Calculated properties

With r²SCAN, we obtain for a substitutional aluminum impurity at the nickel site in 2H-BaNiO3 in #194 (1 out of 6) (remark: doubtful) a ΔE_sub of -3.84 eV.
With r²SCAN+rVV10, we obtain for 6H-BaFeO3 in P63/mmc (remark: doubtful: it includes the strain energy of another functional's geometry) an E_form of -2.32 eV per atom.
With r²SCAN, we obtain for a substitutional platinum impurity at the tantalum site (site 1 of 3) in Ta5Si3 in #69 (1 out of 20) a density of states within about 0.4 eV of the Fermi energy of 0.385 states/eV per atom.
With PBEsol+D3(BJ), we obtain for a 2D slab of LaBrI2 an ionisation energy of 6.20 eV.
With r²SCAN, we obtain for a neutral Mn-on-Zr antisite in ZrNbMn4 in F-43m (24-atom cell) a density of states within about 0.4 eV of the Fermi energy of 0.928 states/eV per atom, a spin polarisation near the Fermi level of 22.23 %, a total spin magnetic moment of the cell of 25.73 Bohr magnetons and a maximum atom-resolved spin moment of 3.587 Bohr magnetons.
With r²SCAN+SOC, we obtain for TiNbAlN in #187 an atomic volume of 13.6 Å3/atom.
Calculations on a substitutional arsenic impurity at the sulfur site in UOS in #129 (1 out of 8) with HSE (remark: doubtful: it includes the strain energy of another functional's geometry) yield a ΔE_sub of 3.21 eV.
With vdW-DF2, we obtain for the (11-20) surface of PbHfO3 in R-3 (8.5 Å film) (remark: doubtful: it includes the strain energy of another functional's geometry) a surface formation energy of 0.81 J m-2.
With SevenNet-0 (machine-learned potential), we obtain for a neutral O vacancy (site 1 of 2) in TaO2F in Imma (32-atom cell, from the pure elements) an energy of formation of 5.16 eV.
With HSE03, we obtain for a (100)-oriented surface of Cs2MgI4 in #139 (5.8 Å slab) a computed energy gap of 3.70 eV.
With HSE, we obtain for Co substituting for Ni in Y5NiPb3 in P63/mcm (1 in 4) a density of states within about 0.4 eV of the Fermi energy of 0.495 states/eV per atom.
With r²SCAN+D3(BJ)-ATM, we obtain for a (010)-oriented surface of CaYCu2Ga4 in #38 (10.6 Å slab) a surface formation energy of 1.46 J m-2.
Calculations on a substitutional zinc impurity at the gallium site (site 2 of 2) in CaGa4O7 in #15 (1 out of 8) with PBEsol+D3 (remark: doubtful: it includes the strain energy of another functional's geometry) yield a ΔE_sub of 3.23 eV.
With r²SCAN+rVV10, we obtain for a neutral vacancy on the germanium sublattice (5-fold site) in Fe2Ge3 in #116 (40-atom supercell, Ge-rich conditions) (remark: doubtful: it includes the strain energy of another functional's geometry) an energy of formation of 0.35 eV.
With r²SCAN+D3(BJ), we obtain for a substitutional selenium impurity at the tellurium site in W3MoS7Te in #156 (1 out of 4) a computed widest DOS gap near the Fermi level EF of 0.481 eV and a computed occupied-unoccupied gap of 0.481 eV.
With TM, we obtain for a (101)-oriented surface of K2RuCl4Br2 in #139 (11.4 Å slab) (remark: doubtful: it includes the strain energy of another functional's geometry) a surface formation energy of 0.11 J m-2.
Calculations on VPd11 in #65 with MACE-MPA-0 (machine-learned potential) yield a softest optical mode frequency at q = 0 (negative if unstable) of 95.93 1/cm.
Calculations on a (10-10)-oriented surface of Mg3PtGa3Ge2 in #189 (11.7 Å slab) with BEEF-vdW (remark: doubtful: it includes the strain energy of another functional's geometry) yield a surface formation energy of 0.69 J m-2.
Calculations on Cu2ZnSiS2Se2 in #5 with HISS yield a computed widest DOS gap near the Fermi level EF of 2.601 eV and a computed occupied-unoccupied gap of 2.601 eV.
With GGA-PBEsol, we obtain for a (001)-oriented surface of Mg4CuGa in #15 (7.2 Å slab) a density of states within about 0.2 eV of the Fermi energy of 0.427 states/eV per atom.
Calculations on a (001)-oriented surface of Ba2PN3 in #2 (18.8 Å slab) with r²SCAN yield an E_vac − E_CBM of 1.15 eV.
Calculations on Cu substituting for Pd (next to 8 Pd and 4 W) in WPd7 in I4/mmm (14.3% Cu) with r²SCAN yield a density of states within about 0.4 eV of the Fermi energy of 0.876 states/eV per atom.
Calculations on BaSr2Zn in #12 with GGA-PBEsol yield a density of states within about 0.4 eV of the Fermi energy of 1.005 states/eV per atom.
With SCAN+rVV10, we obtain for a thin film exposing the (010) face of RuCuO4 (approximately 9 Å in thickness, {100}-oriented in the parent tetragonal frame, selenium in place of the outermost oxygen) a density of states within about 0.2 eV of the Fermi energy of 0.491 states/eV per atom.